{"formula": "K2AuF", "sg": "R-3m", "xc": "RPA@r2SCAN", "formation energy per atom [eV atom⁻¹]": -1.53}
{"formula": "Re3Se4Te2", "sg": "P-3m1", "xc": "r2SCAN+rVV10", "formation energy per atom [eV atom⁻¹]": 0.08}
{"formula": "RbHg₄P₂Bi", "sg": "R-3m", "xc": "DFT-HSE06", "formation energy per atom [eV atom⁻¹]": -0.05}
{"formula": "Cu₃PS₄", "sg": "P-43m", "xc": "DFT-r2SCAN", "formation energy per atom [eV atom⁻¹]": -0.35}